| compound | space group | method | remark | result |
|---|---|---|---|---|
| matlockite-type BaBrF | P4/nmm | r2SCAN+rVV10 | - | mean Bader basin volume (Ba) 24.4 Å³; mean Bader basin volume (Br) 36.1 Å³; mean Bader basin volume (F) 14.2 Å³ |
| SrAuIn₆ | P4/mmm | r²SCAN | metallic, and in good metals electrons carry most of the heat | bulk over shear modulus 3.30; longitudinal sound speed 3.04 km/s; transverse sound speed 1.41 km/s; mean sound speed 1.59 km/s; Debye temperature 158 K; minimum lattice thermal conductivity 0.36 W/(m K) |
| Sr₄GeTeI₂ | P2/m | HSE | - | calculated least direct gap 0.56 eV; calculated band gap with spin-orbit coupling 0.55 eV; calculated least direct gap with spin-orbit coupling 0.55 eV |
| Li₂Hg₂IrO₆ | C2/m | r2SCAN shifted to the HSE06 gap | - | refractive index at long wavelengths 2.78; electronic permittivity 7.71; refractive index at 589 nm 2.15; birefringence at long wavelengths 0.957; birefringence at 589 nm 1.094; onset of direct absorption at 1 per μm 1.43 eV |
| C₁₈H₆Mg₃O₁₂ | R3̄ | r2SCAN+rVV10 | - | bulk over shear modulus 3.09; longitudinal sound speed 7.06 km/s; transverse sound speed 3.35 km/s; mean sound speed 3.77 km/s; Debye temperature 530 K; minimum lattice thermal conductivity 1.7 W/(m K) |
| K₅BaNbP₄ | Cc | r2SCAN+rVV10 | - | hole mass (at 15° from [101]) 3.0 m_e; hole mass (along b) 3.6 m_e; hole mass (along [10−1]) 6.2 m_e |
| Sr₂Bi₂O₅ | Ima2 | r2SCAN shifted to the HSE06 gap | - | refractive index at 589 nm (along a) 2.33; refractive index at 589 nm (along b) 2.33; refractive index at 589 nm (along c) 2.28 |
| LiHBrCl | Cm | r2SCAN+rVV10 | - | electron mass (at 2° from c) 0.28 m_e; electron mass (along b) 0.62 m_e; electron mass (at 2° from the normal to the bc plane) 0.65 m_e |
| HfNTe | Pmmn | r2SCAN+rVV10 | - | mean Bader charge (Hf) 2.28 e; mean Bader charge (N) -1.74 e; mean Bader charge (Te) -0.54 e |
| Nd₂NiB₁₀ | Pbam | r²SCAN | - | colour CIELAB (L*) 70; colour CIELAB (a*) 1; colour CIELAB (b*) 6; colour CIELAB (C*) 6 |
| BaCdScF₇ | Cmcm | r²SCAN | - | distance to the next valence band 0.00 eV |
| Y₂MnGe₄O₁₂ | Cmme | r2SCAN+U | - | mean electron effective mass 0.42 electron masses |
| IrPSe | P2₁3 | r²SCAN | - | bulk modulus 187 GPa |
| C₃H₄N₄ | P2₁/c | r2SCAN+rVV10 shifted to the HSE06 gap | - | refractive index at long wavelengths 1.80; electronic permittivity 3.23; refractive index at 589 nm 1.85; birefringence at long wavelengths 0.320; birefringence at 589 nm 0.344; Abbe number 19 |
| Bi2InS4I | C2/m | r2SCAN+rVV10 shifted to the HSE06 gap | - | refractive index at long wavelengths 3.02; electronic permittivity 9.13; refractive index at 589 nm 3.43; birefringence at long wavelengths 0.258; birefringence at 589 nm 0.302; onset of direct absorption at 1 per μm 2.37 eV |
| CaTa2Ir2 | I4/mmm | r²SCAN | - | electrons per atom (filled shells, Ta 5d) 4.0; band centre from the Fermi level (filled shells, Ta 5d) -3.05 eV; electrons per atom (filled shells, Ir 5d) 7.9; band centre from the Fermi level (filled shells, Ir 5d) -3.86 eV |
| CaTi₈S₁₆ | P3̄m1 | r2SCAN+rVV10 | - | wavelength (dip in reflectance) 400 nm; reflectance (dip in reflectance) 22 % |
| Nb₁₀Si₆C | P3̄1m | r²SCAN | - | shear modulus 127 GPa; Young's modulus 318 GPa; Poisson ratio 0.25; density 7.08 g/cm³; hydrostatic bulk modulus 212 GPa; universal anisotropy index 0.07 |
| Fe2P-type Pt₂Ge | - | r²SCAN | - | mean Bader basin volume (Pt) 17.5 Å³; mean Bader basin volume (Ge) 11.4 Å³ |
| CsCaTiBr6 | C2 | r2SCAN+U+rVV10 | - | electron mass (at 2° from the normal to the bc plane) 8.9 m_e; electron mass (along b) 24 m_e; electron mass (at 2° from c) 34 m_e |
| LaInS₃ | P2₁/m | r2SCAN+rVV10 shifted to the HSE06 gap | - | onset of direct absorption at 1 per μm 2.97 eV; calculated onset above band gap 0.16 eV; onset of direct absorption at 10 per μm 3.42 eV; direct absorption at 589 nm 0.00 per μm; efficiency of an ideal solar cell 0.5 μm thick by direct absorption 4.5 % |
| SrCaCuGe2Si | Fmmm | r²SCAN | - | permittivity at 633 nm (ε1) 15; permittivity at 633 nm (ε2) 17 |
| MnPdCu₁₄ | Amm2 | r²SCAN | - | formation energy -0.02 eV per atom |
| Ca₂Au₃Zn₄In | P4̄m2 | r²SCAN | - | states at the Fermi level 0.45 per eV per atom |